KTlSiS<sub>3</sub> [C2/m, No. 12] was studied in r2SCAN+rVV10 shifted to the HSE06 gap, where its index of refraction at 20° to the a-axis for a wavelength of 589 nm equals 2.27, its index of refraction for b-polarized light (589 nm) equals 2.32 and its refractive index at 589 nm at 53° to the c axis equals 2.46.
Na4MgTeO6 [C2] was studied in r2SCAN shifted to the HSE06 gap, where its refractive index at 589 nm nearly normal to the ab plane equals 1.71, its index of refraction for b-polarized light (589 nm) equals 1.72 and its index of refraction at 3° to the a-axis for a wavelength of 589 nm equals 1.72.
Within r2SCAN+rVV10 shifted to the HSE06 gap, C<sub>7</sub>H<sub>17</sub>Br<sub>2</sub>MnNO<sub>4</sub> [P2<sub>1</sub>, No. 4] is found to have an index of refraction at 12° to the a-axis for a wavelength of 589 nm of 1.62, a refractive index at 589 nm at 13° to the c axis of 1.65 and an index of refraction for b-polarized light (589 nm) of 1.65.
Within r2SCAN shifted to the HSE06 gap, the potassium aluminum hydride KAlH<sub>2</sub> [Cmcm, No. 63] is found to have a refractive index n along [100] at λ = 589 nm of 2.01, an index of refraction for b-polarized light (589 nm) of 2.07 and a refractive index n<sub>c</sub> at 589 nm of 4.14.
Within r2SCAN shifted to the HSE06 gap, Ag2RuF6 [P4/mnc] is found to have an ordinary refractive index at 589 nm of 1.77 and a refractive index n<sub>c</sub> at 589 nm of 1.81.
FeNb<sub>2</sub>O<sub>6</sub> (iron(II) niobate) [P4<sub>2</sub>/mnm, No. 136] was studied in r2SCAN+U shifted to the HSE06 gap, where its ordinary refractive index at 589 nm equals 2.58 and its refractive index n<sub>c</sub> at 589 nm equals 2.76.
Within r2SCAN+rVV10 shifted to the HSE06 gap, Ta<sub>3</sub>SeI<sub>7</sub> [P6<sub>3</sub>mc, No. 186] is found to have an ordinary refractive index at 589 nm of 3.00 and a refractive index n<sub>c</sub> at 589 nm of 2.48.
CsCoRuF6 [P-1] was studied in r2SCAN+U shifted to the HSE06 gap, where its index of refraction at 18° to the a-axis for a wavelength of 589 nm equals 1.61, its refractive index at 589 nm at 57° to the c axis equals 1.61 and its n(589 nm) at 59° from the b axis equals 1.65.